With Boltzmann equation in r2SCAN+rVV10, we obtain for Be2Si2C3 [I-4m2] (temperature: 300, grain: 20) a κ_l,avg (300 K, phonon BTE, r2SCAN) of 70.85 W/m·K, a 300 K lattice thermal conductivity (LTC) in the lowest-κ direction from r2SCAN Boltzmann transport calculations of 54.93 W/m·K, a κ_L,max/κ_L,min at room temperature (r2SCAN, BTE) of 1.43, an average frequency-normalised phonon linewidth at room temperature (Boltzmann transport, r2SCAN) of 0.54 %, a relative coherence contribution to the lattice thermal conductivity at room temperature (BTE, r2SCAN) of 0.33 % and an orientationally averaged lattice contribution to the thermal conductivity for a crystallite size of 20 nm at room temperature (vdW-corrected r2SCAN) of 16.72 W/m·K.